Au4Ag3Bi (space group Pmma), Cd substituting for Au (site 1 of 2), 1 in 16; r2SCAN; a-axis lattice constant: 9.490 Å; lattice constant b: 6.305 Å; lattice parameter c: 5.132 Å; mean distance between the dopant and its 12 nearest neighbours: 3.018 Å; volumetric strain based on volume per atom: 1.150 %
CaMnF6 (space group P312), neutral Mn interstitial, 24-atom cell; PBEsol+SOC; net magnetic moment of the simulation cell (spin only): 15.99 μB; maximum site-projected spin moment: 4.237 μB; maximum absolute site-resolved orbital moment m_orb: 0.020 μB
EuHgSnS4 (space group #40), neutral V_Eu, 28-atom cell, from the pure elements; r2SCAN; defect formation enthalpy ΔH_f: 5.91 eV
γ2-Cr5Al8, Ga_Al (next to 9 Al and 3 Cr), 1 in 16; r2SCAN (remark: doubtful: it includes the strain energy of another functional's geometry); ΔE_sub: 0.36 eV
CuGaTeS (space group #9); r2SCAN; mean nearest-neighbour (NN) distance of tellurium for a coordination number of 4: 2.600 Å; mean nearest-neighbour (NN) distance of sulfur for a coordination number of 4: 2.316 Å
Pt5PdS12 (space group #12); rev-vdW-DF2; V/N: 19.1 Å³/atom
Ga4Al3As6Sb (space group #8), neutral As_Al (site 1 of 3), 56-atom cell; HSE06 (remark: doubtful); calculated largest gap near E_F: 0.227 eV
MgAgBi (space group #216); MVS; calculated band gap: 0.00 eV
Sr3Fe2GaO9 (space group P-3m1); MS0 (remark: doubtful: the run may have ended in a false, metastable or unconverged electronic or spin state); D(E) averaged from about 0.4 eV below to about 0.4 eV above E_F: 0.257 states/eV per atom; near-E_F spin polarization: -47.36 %; maximum site-projected spin moment: 2.274 μB
cuprous oxide (101) (space group #96), 7.0 Å film; PBEsol (remark: doubtful: the cells may differ in a second way, such as a distortion that only some of them made, so their differences needn't come from the stated change); CBM depth below vacuum: 4.57 eV [expt.: Cu2O (cuprite, Pn-3m): electron affinity 3.3 eV (approximate)]
indium arsenide, Te_In, 1 in 16; revTPSS (remark: doubtful: it includes the strain energy of another functional's geometry); ΔE_sub: 2.42 eV
scrutinyite (lead dioxide), Li_Pb, 1 in 8; PBEsol; net magnetic moment of the simulation cell (spin only): 3.031 μB; maximum site-projected spin moment: 0.482 μB
LiRhSe2 (space group P-3m1); r2SCAN (remark: doubtful); conduction-band effective mass: 0.54 m₀
Ca2Au4Ga3Sn (space group #21), Zn_Au (site 3 of 3), 1 in 12; BEEF-vdW; D(E) averaged from about 0.4 eV below to about 0.4 eV above E_F: 0.411 states/eV per atom
Ba3Ti3PO8 (space group P1), far pair; r2SCAN; a-axis lattice constant: 5.612 Å; lattice constant b: 6.517 Å; lattice parameter c: 14.84 Å; minimum P–P separation: 5.406 Å
Zr3NbC2N2 (space group #187), Sb_Nb, 1 in 4; PBEsol; D(E) averaged from about 0.4 eV below to about 0.4 eV above E_F: 0.330 states/eV per atom
TiAl12 (space group Im-3), (001) surface, 11.4 Å film; PBEsol; calculated band gap: 0.00 eV
MgZnCdHgTe4 (space group #82); MACE-MPA-0+D3(BJ) (machine-learned potential); Voigt–Reuss–Hill shear modulus: 13.45 GPa; Hill-averaged Young's modulus: 36.52 GPa; single-crystal elastic constant C11: 51.77 GPa; single-crystal elastic constant C12: 37.09 GPa; single-crystal elastic constant C13: 38.03 GPa; single-crystal elastic constant C33: 53.66 GPa
HgZn3O4 (space group #31); M06-2X; calculated energy gap between occupied and unoccupied states: 4.531 eV
Hf3Pt2PdZnIn2 (010) (space group #38), 12.9 Å film; vdW-DF-cx; vacuum work function: 4.03 eV
CdAt2 (space group #164), 2D sheet, 2 layers; r2SCAN+D3(BJ); CBM depth below vacuum: 3.84 eV
La4BiP2Te (space group #10); PBEsol; D(E) averaged from about 0.4 eV below to about 0.4 eV above E_F: 0.350 states/eV per atom
CuCrO2 (space group Cmcm), neutral Cu vacancy, 32-atom cell; PBEsol; calculated largest gap near E_F: 1.120 eV; calculated energy gap between occupied and unoccupied states: 0.000 eV [expt.: undoped CuCrO2 (R-3m): band gap 3.2 eV]
Ca3Au2Ga7 (space group C2/m); PBEsol; D(E) averaged from about 0.4 eV below to about 0.4 eV above E_F: 0.355 states/eV per atom
AgZn2GaSe4 (space group #6), P_Se (next to 1 Ga and 3 Zn), 1 in 16; r2SCAN; a-axis lattice constant: 6.734 Å; lattice constant b: 3.971 Å; lattice parameter c: 7.083 Å; mean distance between the dopant and its 4 nearest neighbours: 2.332 Å; volumetric strain based on volume per atom: -1.256 %
SrCuNiP2 (space group #119), Co_Ni, 1 in 5; MACE-MPA-0 (machine-learned potential) (remark: doubtful: it relaxed to a cell whose proportions differ from the given one's by over 8%); ΔE_sub: 0.31 eV
antimony selenide (space group #14), 2D sheet, 2 layers; HSE06+D3(BJ); calculated direct band gap: 1.721 eV [expt.: bulk Sb2Se3 (phase not stated): smallest direct gap 1.17 eV (polycrystal, stoichiometric)]
TaTi2O6 (001) (space group #136), 4.5 Å film; HSEsol; maximum site-projected spin moment: 0.367 μB
skippenite (Bi2Se2Te), Ru_Bi, 1 in 14; LDA (remark: doubtful: it includes the strain energy of another functional's geometry); ΔE_sub: 1.31 eV
HfZrAsP (11-20) (space group #160), 5.5 Å film; r2SCAN; vacuum work function: 4.12 eV
Y3ScAg2 (space group #123); PET-MAD-S 1.6 (machine-learned potential) (remark: without LO-TO splitting); highest-frequency Γ mode without LO–TO splitting: 178 cm-1
Rb2NaCrF6 (110) (space group #225), 11.9 Å film; HISS; magnetic moment per atom: 0.30 Bohr magnetons per atom